Task: estimate the r2SCAN meta-GGA result for the (100) surface of L21 Pd₂TiIn (a half-occupied layer of Pd termination above TiIn).
Answer: surface energy per unit area 1.79 J/m²

Task: estimate the r2SCAN+rVV10 result for the (100) surface of TmSb (space group Fm-3m) (ending in TmSb over TmSb).
Answer: mean in-plane tensile surface stress 1.2 N/m

Q: What does HSE06 hybrid DFT give for the (10-10) surface of Zn₂Ni₃O₈ (zinc nickel oxide) (space group P6₃mc) (a half-occupied layer of O termination above O, from the bulk band edges)?
A: The valence band maximum below the vacuum level is 7.93 eV.

Task: estimate the HSE06 hybrid DFT result for F_S in GeSeS (space group P2₁/c).
Answer: (1+/0) thermodynamic transition level above the valence band edge 1.55 eV, (1+/0) thermodynamic transition level below the conduction band edge 1.06 eV, (0/1−) thermodynamic transition level above the valence band edge 1.77 eV and (0/1−) thermodynamic transition level below the conduction band edge 0.84 eV

Task: estimate the r2SCAN meta-GGA result for NiPt₂O₆ (nickel platinum oxide) (space group P-31m).
Answer: mean atomic volume 10.5 Å³ per atom

Q: What does HSE06 hybrid DFT give for the Cd_In–Cd_In complex in zinc-blende InP (space group F-43m)?
A: The pair binding energy for Cd_In[1−] + Cd_In[1−] + h⁺ ⇌ (Cd_In–Cd_In)[1−] (positive = bound) is 0.05 eV and the pair binding energy for Cd_In[1−] + Cd_In[1−] ⇌ (Cd_In–Cd_In)[2−] (positive = bound) is -0.30 eV.

Task: estimate the r2SCAN with HSE06 band edges result for Hᵢ in SrCuTeF (space group P4/nmm).
Answer: number of unpaired electrons in the +1 charge state 0.00, number of unpaired electrons in the 0 charge state 1 and number of unpaired electrons in the -1 charge state 0.00

Task: estimate the r2SCAN meta-GGA result for the (10-11) surface of V₆C₂N (space group P-31m) (V termination above V and C).
Answer: outward relaxation of surface V atoms relative to the slab center -0.18 Å